| Crystal | Symmetry | Case | Method | Calculated smallest direct gap [eV] |
|---|---|---|---|---|
| K2NiF4-type Ca2SiO4 | No. 139 | +1% biaxial strain in the (110) plane | GGA-PBEsol | 4.992 |
| Nb2LiKO6 | No. 146 | - | HSE06@PBE | 4.582 |